Crystal, Symmetry, Case, Method, Remark, Result
ScIn3N4, Cm, on the lattice of In3GaN4, DFT (PBE), -, calculated bandgap 0.79 eV
LiBiI4, Imma, +1% biaxial strain in the (001) plane, PBE+D3(BJ), -, harmonic mean of the directional hole effective masses 0.819 m₀
ordered Hf0.75Zr0.25S1.25Se0.75, Cm, +0.5% biaxial strain in the (100) plane, PBE+D3(BJ), -, effective mass of electrons 0.52 m₀
CdZnSSe, Pmm2, +2% biaxial strain in the (010) plane, DFT (PBE), doubtful, "mean clamped-ion dielectric constant 7.059; n_avg (long-wavelength limit, mean over directions) 2.657"
tungsten triselenide (WSe3), P6/mmm, -, PET-OMAD-S (machine-learned potential), doubtful: it includes the strain energy of another functional's geometry, energy per atom referenced to the P-421m structure 59.99 meV per atom
Pb7S6Se, R3m, -, MS2, -, harmonic mean of the directional hole effective masses 0.763 m₀
TaMo3C4, Pm-3m, on the lattice of TaTi3C4, DFT (r2SCAN), -, bulk elastic modulus 366 GPa
N3 V2 Zr1, P-3m1, -, PET-OMAD-S (machine-learned potential), -, bulk elastic modulus 275 GPa